First-principles data

## RhAg₃ in #194
r2SCAN results
formation energy: 0.22 eV atom⁻¹

## Sn₂Pb₃Se₅ in #71
HSE12s+SOC results
remark: doubtful: the gap is so narrow that the bands may be crossed or inverted
calculated minimum direct energy gap: 0.090 eV

## GaSc₂YN₄ in #65, (001) in-plane biaxial strain of -1.6%
r2SCAN results
average volume per atom: 11.5 Å³ per atom

## Al3BNP3 in Cm, at 6 GPa
r2SCAN results
remark: without LO-TO splitting
maximum zone-center phonon frequency (no LO-TO splitting): 725 cm^-1

## AuIrO2 in P63/mmc
r2SCAN results
remark: doubtful: two programs disagree under PBEsol
mh* (harmonic average over directions): 2.509 m_0

## AgRbCsSb in #40, (001) in-plane biaxial strain of +1.5%
PET-OMAD-S (machine-learned potential) results
average volume per atom: 39.3 Å³ per atom

## BaMg3Te4 in P63/mmc
GLLB-SC results
conduction-band effective mass: 0.38 m_0

## RhPd in P4/mmm
LDA results
density of electronic states g(E) within roughly 0.2 eV on either side of the Fermi level: 1.689 states/eV per atom
average Fermi velocity: 3.570 10⁵ m/s
free-carrier plasma energy averaged over all directions: 8.027 eV
basal-plane Drude plasma energy ħω_p: 7.995 eV
c-axis Drude plasma frequency: 8.090 eV
mean ρ0 × λ over crystal directions: 3.867 10⁻¹⁶ Ω m²

## SrNiZnGa in R3m
BEEF-vdW results
remark: without LO-TO splitting
maximum zone-center phonon frequency (no LO-TO splitting): 212 cm^-1

## SnZn₂Ca in #225
r2SCAN+rVV10 results
remark: doubtful
average Fermi velocity: 7.015 10⁵ m/s

## pyroxene-type GaBiO₃
PBEsol results
lowest zone-center optical phonon frequency (negative if imaginary): 17.07 cm^-1
average high-frequency dielectric constant: 5.325
long-wavelength refractive index n∞ averaged over polarisation directions: 2.308

## B19 IrMo
r2SCAN results
remark: without LO-TO splitting
maximum zone-center phonon frequency (no LO-TO splitting): 221 cm^-1